r²SCAN+rVV10 run on film of hexagonal YCu5 (0001) on cubic BeS (110) (remark: this method failed a lab check: work of separation) finished: interfacial work of separation = 1.15 J/m^2
r²SCAN+rVV10 run on film of tetragonal CuBS2 (110) on tetragonal Na2HgO2 (110) finished: interfacial work of separation = 0.669 J/m^2, shortest film–substrate distance = 1.40 Å, interfacial dipole = 1.72 eV
r²SCAN+rVV10 run on film of orthorhombic RuSb2 (110) on hexagonal MoSe2 (0001), lattice match 2 finished: interfacial work of separation = 0.386 J/m^2, shortest film–substrate distance = 3.27 Å, interfacial dipole = -0.167 eV
r²SCAN+rVV10 run on P4/mbm Nb3B2(100) on Fm-3m Cu(111) finished: interfacial work of separation = 3.38 J/m^2, shortest film–substrate distance = 2.13 Å, contact potential difference Φ(Nb3B2) − Φ(Cu) = -0.943 eV
r²SCAN+rVV10 run on film of orthorhombic Ag5SbS4 (010) on tetragonal BaTiO3 (210) finished: interfacial work of separation = 0.964 J/m^2, shortest film–substrate distance = 2.11 Å, interfacial dipole = 2.98 eV
r²SCAN+rVV10 run on film of cubic NdZn (110) on cubic LaZn (110) finished: interfacial work of separation = 2.07 J/m^2, shortest film–substrate distance = 3.18 Å, contact potential difference Φ(NdZn) − Φ(LaZn) = 0.165 eV
r²SCAN+rVV10 run on P-3m1 MgO2H2(0001) on P63/mmc GaS(0001) finished: interfacial work of separation = 0.228 J/m^2, shortest film–substrate distance = 2.42 Å, interfacial dipole = -0.103 eV
r²SCAN+rVV10 run on film of hexagonal MoSe2 (0001) on cubic BN (110) finished: interfacial work of separation = 0.341 J/m^2, shortest film–substrate distance = 3.27 Å, interfacial dipole = 0.00537 eV